{"formula": "gas-phase ligand exchange via proton transfer VCl4 + HN(CH3)2 → V(N(CH3)2)Cl3 + HCl", "xc": "ωB97M-V//ωB97X-D3(BJ)", "Eckart-barrier tunneling enhancement factor at the highest saddle point at 100 °C": 1.7, "Eckart-barrier tunneling enhancement factor at the highest saddle point at 200 °C": 1.4, "Eckart-barrier tunneling enhancement factor at the highest saddle point at 300 °C": 1.2, "Eckart-barrier tunneling enhancement factor at the highest saddle point at 400 °C": 1.2}
{"formula": "Al transport along the (20-21)/[1-210] symmetric tilt grain boundary in hexagonal close-packed Ru", "xc": "GGA-PBEsol", "remark": "the same calculation in r2SCAN missed its lab check", "diffusion activation energy along [1-210], including any defect formation [eV]": 3.20, "diffusion activation energy along [10-1-4], including any defect formation [eV]": 4.75, "activation energy in the easiest direction minus the bulk value [eV]": -1.84, "activation energy in the easiest direction minus the bulk value, plus the segregation energy [eV]": -2.47}
{"formula": "(010) surface of α-MoO3 with 1.5 HCl per nm² adsorbed on the clean surface", "case": "cell area 1.29 nm²", "xc": "RPBE//r2SCAN+rVV10", "remark": "the slab may be too thin", "ΔE_vac vs. the unmodified surface (referenced to the potential deep in the slab) [eV]": 0.00}
{"formula": "freestanding ZrO2 membrane with (011) faces and 8 cation layers, derived from the polar oIII polymorph (Pca2_1)", "case": "polar axis: c, surface substitution: O by NH, 3 per face, cell area: 38 Å²", "xc": "r2SCAN+rVV10", "remark": "not checked against measurements; sensitive to the arrangement of H; the k-mesh can miss a band edge", "ionisation energy at the polarisation's negative face [eV]": 4.61, "E_vac − E_CBM at the negative polar face [eV]": 1.51}
{"formula": "C", "sg": "Fd-3m", "case": "B on C's site next to a vacancy of C, net spin 2 μB at charge -1 and 1 μB at charge -2", "xc": "DD-r2SCAN", "remark": "the pair isn't bound at some charges; from an extrapolated curve; such barriers missed their lab check, and real ones can be far lower", "classical barrier to electron trapping by the defect in charge state -1, from configuration-coordinate curves [eV]": 1.29}
{"formula": "zinc blende GaAs", "case": "N–Si defect pair (N_As–Si_Ga), charge -1, Cs symmetry, local vibrational mode: the 2nd highest of 5", "xc": "r²SCAN", "vibrational frequency in the harmonic approximation [cm^-1]": 549, "ω_harm (64-site cell, 1 k-point) [cm^-1]": 553, "harmonic frequency ω with nitrogen-15 substituted for the defect's nitrogen-14 atom [cm^-1]": 533}
{"formula": "substitutional magnesium at the Hf site in the 180° polarization domain wall lying on (100) in Pca2_1 Hf0.5Zr0.5O2", "case": "tetragonal order reversed, polar layers in registry, cation planes alternating along the c axis, q = -2 e, defect site (0, 0, 0) referred to the non-polar parent cell, 1 defect / 51 Å² of wall", "xc": "r2SCAN+rVV10", "remark": "not checked against measurements; the wall slides freely from some places; uncorrected for its images' field, which can attract the wall", "defect binding energy at the domain wall, where positive values favor binding [eV]": 0.254}
{"formula": "SiGe (F-43m) with V on 3.12% of the Ge sites (7.3×10²⁰ cm⁻³)", "case": "ordered alloy, periodic array of neutral dopants, at the undoped r2SCAN lattice, no spin-orbit coupling", "xc": "TASK on r2SCAN geometries", "remark": "not checked against measurements", "majority-channel V d-level centroid in the conduction band, E − E_VBM [eV]": 1.34, "lower band edge of the majority-channel V d resonance in the conduction band with respect to the VBM [eV]": 1.06, "E_top(majority-spin V d, CB) − E_VBM [eV]": 1.76, "occupation of the majority-spin V d level in the conduction band [%]": 0.0, "vanadium share of the majority-spin V d band in the conduction band [%]": 52}
{"formula": "a-In-W-O (In:W = 5:1) containing an H_i defect", "case": "sample #2 (165 atoms), Fermi level at the CBM, relative to ½H2", "xc": "HISS", "remark": "a learned potential made the glass; the activation energy is too high, to judge by measurements on In-Ga-Zn oxides", "E_f + Em (lowest formation energy, long-range migration barrier), q = +1 [eV]": 0.95}
{"formula": "ScAl", "sg": "No. 221", "case": "Os impurity, rich limits from the elemental reference phases or the onset of spontaneous vacancy formation, neglecting secondary compound phases", "xc": "r²SCAN", "remark": "this method missed its lab check", "Sc-rich equilibrium activation enthalpy of diffusion via V_Al, with its most stable site as the zero of energy [eV]": 3.31, "equilibrium activation energy for diffusion by the Al vacancy mechanism, relative to its most stable site (Al-rich limit) [eV]": 4.30}
{"formula": "amorphous Al2O3 with 7.2 OH per nm²", "case": "C atom (in C2H6In; bonded to 3 H and In; C-In 2.15 Å) of the adsorbed product of the step O-H* + InMe3 → O-InMe2* + CH4, coverage 0.90 per nm²", "xc": "r2SCAN ΔSCF on r2SCAN+rVV10 geometries", "remark": "not checked against measurements; one small patch, and a learned potential made the glass; the surface is metastable, as it has a lower form; the product may have lower forms", "C 1s BE shift relative to C coordinated to 3 H and one In in trimethylindium (TMI) vapor [eV]": 0.15, "initial-state term of the C 1s BE shift, ref. C bonded to 3 H and In in gaseous InMe3 [eV]": 0.97, "final-state contribution to the C 1s core-level shift vs. C bonded to 3 H and In in gas-phase InMe3 [eV]": -0.82}
{"formula": "gaseous SiEt2", "case": "name: diethylsilicon", "xc": "binary-encounter-Bethe (BEB) theory on Hartree-Fock orbitals with an ωB97M-V threshold", "remark": "this method missed its lab check", "σ_max (total electron-impact ionization) [Å²]": 15.0}
{"formula": "zinc blende ZnSe", "case": "Na interstitial (Na_i), lowest-energy state along the hop path", "xc": "GGA-PBEsol", "remark": "not checked against measurements", "principal value of the isotropic elastic dipole tensor, P, for q = +1 and EF = E_VBM (positive = expansive) [eV]": 7.2}
{"formula": "gas-phase silylation ScCp2Cl + SiH4 → Sc(SiH3)CpCl + CpH", "xc": "ωB97M-V//ωB97X-D3(BJ)", "remark": "not checked against measurements", "ΔH_rxn at 298 K [kJ/mol]": 217.8, "reaction Gibbs free energy (T = 100 °C, p = 1 bar) [kJ/mol]": 200.3, "reaction Gibbs free energy (T = 200 °C, p = 1 bar) [kJ/mol]": 196.0, "reaction Gibbs free energy (T = 300 °C, p = 1 bar) [kJ/mol]": 191.8, "reaction Gibbs free energy (T = 400 °C, p = 1 bar) [kJ/mol]": 187.7}
{"formula": "NH2-terminated α-cristobalite SiO2(101) (4.9 NH2/nm²)", "case": "band of the torsion of CH3 bonded to N (mixed with the Hf-N stretch of N bonded to two C and Hf; one mode per cell) at the reacting site after the step N-H* + Hf(NEtMe)4 → N-Hf(NEtMe)3* + HNEtMe, simulation cell of 1.6 nm²", "xc": "r2SCAN+rVV10", "remark": "such values missed their lab check in r2SCAN+rVV10; one of several forms of this termination; the product may have lower forms", "vibrational frequency in the harmonic approximation [cm^-1]": 304, "harmonic band position after H → D exchange [cm^-1]": 251}
{"formula": "clean (100) surface of silicon with p(2×2) ordering of buckled dimers", "case": "surface Si atom (bonded to 3 Si, and to N of the adsorbate; 0.3 Å below the adsorbate-free surface's top heavy atom) beside reacted Ta(NtBu)(NEt2)3 (split into C12H29N3Ta (on Si) and C4H10N (on Si)), coverage 0.42 × 10¹⁴ cm⁻²", "xc": "r2SCAN+rVV10", "remark": "other products may be lower", "length of the shortest silicon–silicon bond [Å]": 2.38, "upper end of the Si–Si bond-length range [Å]": 2.51, "interatomic distance of the Si-N bond (substrate to adsorbate) [Å]": 1.82}
{"formula": "As substitution for Si at the Si-terminated CoSi2(111) ∥ N-terminated wurtzite AlN(000-1) CSL interface", "case": "solute in place of Si, 1.0 Å away from the interface plane, areal density one solute per 1.10 nm², 9:13 cell matching, rotation angle 13.9°, AlN in-plane strains of 0.7% and 0.7%", "xc": "r²SCAN", "remark": "not checked against measurements; an idealized interface, with no sites tried inside the AlN", "bulk-to-segregation-site energy difference for the solute, substitutional in bulk CoSi2 as reference (negative = exothermic segregation) [eV]": 0.31}
{"formula": "[MoO3(C6H5O3)(H2O)]⁻ in aqueous solution", "case": "distorted octahedral, singlet, ligand bound by 1 carbonyl O and 1 phenolic O; ligand, in any protonation state: maltolate", "xc": "ωB97M-V/SMD//B3LYP-D4 with no outer waters", "IAO partial charge of Mo [e]": 1.79, "intrinsic atomic orbital charge on the maltolate ligand [e]": -0.49, "⟨q_IAO(O_oxo)⟩ [e]": -0.80, "OH2 ligand group charge from intrinsic atomic orbital analysis [e]": 0.08, "q_IAO(most positive H) [e]": 0.420}
{"formula": "MgO", "sg": "No. 225", "case": "S on the O site (S_O), charge +1, spin 1/2, about D2h symmetry, nucleus: O with 6 Mg at 2.11 to 2.18 Å, 2.92 Å from the atom with the most spin, mean of 2 alike", "xc": "r2SCAN on HSE06 geometries", "remark": "in a test radical the isotropic part was over 25% off the all-electron value", "isotropic ¹⁷O hyperfine constant A_iso [MHz]": -23.4, "axial component of the ¹⁷O hyperfine tensor, (A∥ − A_iso)/2 [MHz]": -21.5}
{"formula": "migration of Al atoms along the symmetric Σ7 [-111] tilt grain boundary on the (321) plane in fcc Ir", "xc": "RPBE", "remark": "the same calculation in r2SCAN missed its lab check", "energy penalty for substitutional occupancy by Al relative to its most stable state there [eV]": 0.00, "energy of the Al_Ir–V_Ir pair relative to the most stable Al state there [eV]": 1.09, "ΔE of the Al interstitial or interstitialcy vs. the most stable Al configuration there [eV]": 1.03}
{"formula": "a-Si4O5N2", "case": "reaction Si-O + H2 → Si-H + H-O of one molecule with one Si-O bond, single typical site: bond length 1.63 Å, Si under attack with 2 O and 2 N neighbors, departing O with 2 Si neighbors and a bond angle of 152°", "xc": "PBE0-D3(BJ) on r2SCAN+rVV10 geometries", "remark": "a learned potential made the glass", "calculated E_LUMO − E_HOMO at Γ for the starting cell without the molecule [eV]": 5.80, "calculated reactant-state energy gap of the cell at the Gamma point (molecule alongside) [eV]": 5.84, "calculated Eg (supercell, Γ, product state) [eV]": 5.74}
{"formula": "Sr and Ti co-doped wurtzite AlN (4.17% and 4.17% of cation sites, respectively)", "case": "zero stress, single Al44Sr2Ti2N48 SQS, homogeneous polarization switching via the nonpolar h-BN-like phase", "xc": "DFT-LDA", "remark": "the same calculation in r2SCAN+rVV10 missed its lab check; real films switch at far lower fields", "intrinsic coercive field from max. dE/dP along the path, forward switching [MV/cm]": 26.0, "intrinsic switching field from the maximum slope of the energy path, backward [MV/cm]": 26.4}
{"formula": "the aqueous reaction H3PO4 + In(OH)2(OInF2(H2O))(H2O) → P(O)(OH)2(OInF2(H2O)) + In(OH)3(H2O)", "case": "undissociated molecules at 1 mol/L in pure water, no explicit solvent", "xc": "DLPNO-CCSD(T)/CBS//B3LYP-D4 plus ωB97M-V/SMD solvation", "remark": "checked against only a few measurements", "ΔG_rxn at 25 °C [kJ/mol]": 3.9}
{"formula": "underdense amorphous InGaZnO4 of density 5.53 g/cm³", "case": "O atom (neighbours Ga at 1.82 Å (which has 4 O), Ga at 1.84 Å (4 O), Zn at 1.97 Å (3 O); 2.66 Å from the defect) at an O vacancy (charge 0; the missing O was bonded to 2 Ga and 2 Zn; nearest metals Ga at 1.2 Å, Zn at 1.8 Å, Zn at 1.9 Å, Ga at 2.6 Å and Ga at 2.9 Å), smeared by 1 eV, energy axis anchored to the peak position measured for ZnO", "xc": "r2SCAN with half a core hole", "remark": "not checked against measurements; a learned potential made the glass", "O K-edge XAS peak cross-section (1st of 2 peaks) [Mb]": 0.74, "σ_peak (O K-edge, 2nd of 2 peaks) [Mb]": 1.52}